DFT results

Sn$_{3}$ZnSeTe$_{3}$ [R3m] / DFT (PBE) / enthalpy of formation -0.2 eV atom⁻¹
cubic rhenium(VI) oxide [Pm$\bar{3}$m], (110)-plane biaxial strain: +1% / DFT (PBEsol) / frequency of the lowest Γ-point optical mode (negative values denote imaginary frequencies) 344.4 1/cm
La$_{4}$MgOS$_{6}$ [P6$_{3}$mc] / DFT-LDA (remark: doubtful: it includes the strain energy of another functional's geometry) / enthalpy of formation -2.4 eV atom⁻¹
rock-salt zirconium(III) nitride [Fm$\bar{3}$m] / DFT-LDA / bulk modulus B 284 GPa [measured: bulk modulus 249 GPa (cubic rocksalt)]
ordered Mg$_{0.25}$Cd$_{0.25}$Zn$_{0.5}$O [Pm], (100) plane strained biaxially by +3%, remaining dimensions unchanged / PET-OMat-S (machine-learned potential) / strain energy 16.98 meV per atom / mean biaxial stress (tension positive) 6.368 GPa
AgMnTlO3 [Pnma] / DFT (r2SCAN) / largest on-site spin moment 2.940 μB
Pb3ZrNb2O9 [Cmmm], +2.4% biaxial strain in the (001) plane / DFT (r2SCAN) / maximum first-shell bond length around zirconium 2.150 Å / strain perpendicular to the (001) plane -1.442 %
t-hafnium(IV) oxide, (001) plane strained biaxially by +2%, remaining dimensions unchanged / DFT (PBE) / strain energy 15.34 meV per atom / mean biaxial stress (tension positive) 10.91 GPa
WMo2ReSe8 [P-6m2] / PBE+D3(BJ) / length of lattice vector a 3.270 Å / c 25.36 Å / density ρ 8.443 g/cm3 / avg. NN distance r$_{NN}$ 2.527 Å
Sc3InAl2N6 [P4mm], +1.6% biaxial strain in the (001) plane, other dimensions held / PET-MAD-S 1.6 (machine-learned potential) / strain energy 7.598 meV per atom / mean biaxial stress (tension positive) 6.822 GPa
In$_{2}$AlSb$_{2}$As [Imm2] / DFT (PBEsol) / volume per atom 30 Å³ per atom
ordered Cd$_{0.5}$Hg$_{0.5}$S$_{0.5}$Se$_{0.5}$ [P3m1], ε_[11$\bar{2}$0] = +1.5%, uniaxial / Stillinger-Weber (force field) (remark: without LO-TO splitting) / maximum zone-center phonon frequency (no LO-TO splitting) 356 1/cm